Within LDA, GaIn₆As₇ (Cm) is found to have a theoretical gap between the highest occupied and lowest unoccupied levels of 0.000 eV.

Within LDA, ordered GaAs₀.₇₅Sb₀.₂₅ (Pmm2) is found to have a theoretical gap between the highest occupied and lowest unoccupied levels of 0.035 eV.

A V_Rb× center in CuRbCl₃ (I4/mmm) (40-atom cell) was studied in HSE12s, where its theoretical gap between the highest occupied and lowest unoccupied levels equals 0.000 eV and its net spin magnetisation per cell equals 1 μ_B.

ordered Ge₀.₂₅Si₀.₇₅ (Pm) was studied in WC, where its theoretical gap between the highest occupied and lowest unoccupied levels equals 0.133 eV.

Within SCAN+rVV10, a V_S× center (site 3 of 4) in SnTi₂ZrS₈ (P2/m) (24-atom cell) is found to have a theoretical gap between the highest occupied and lowest unoccupied levels of 0.000 eV.

nevskite (BiSe) (P-3m1) was studied in vdW-DF-C09, where its theoretical gap between the highest occupied and lowest unoccupied levels equals 0.000 eV.

A Cu_Ni center in PtNiLa₂O₆ (C2/m) (1 in 4) was studied in HSE06 (remark: not the ground state), where its theoretical gap between the highest occupied and lowest unoccupied levels equals 2.117 eV, its net spin magnetisation per cell equals 7 μ_B and its largest on-site spin moment equals 1.724 μ_B.

Within SOGGA, a Ga_Co center in WCoPb₂O₆ (C2/m) (1 in 4) (remark: not the ground state) is found to have a theoretical gap between the highest occupied and lowest unoccupied levels of 0.000 eV.

Within PBEsol, a Ga_P× center (site 1 of 6) in Ga₇P₆As (R3m) (42-atom cell) is found to have a theoretical gap between the highest occupied and lowest unoccupied levels of 0.000 eV.

Hg₆CdSeTe₆ (Imm2) was studied in r2SCAN, where its theoretical gap between the highest occupied and lowest unoccupied levels equals 0.000 eV.

A Be_In center (site 1 of 2) in gamma-InSe (1 in 14) was studied in LDA, where its theoretical gap between the highest occupied and lowest unoccupied levels equals 0.000 eV.

Within HSEsol, a Pb_Ge center in chalcopyrite CdGeAs₂ (1 in 8) is found to have a theoretical gap between the highest occupied and lowest unoccupied levels of 0.177 eV.